## BaSrTi₂O₆ (Fm-3m)
r²SCAN results
remark: doubtful: the cell and its end members may not have kept one structure
formation energy referenced to the I4/mcm phases of SrTiO₃ and BaTiO₃: 7.821 meV/atom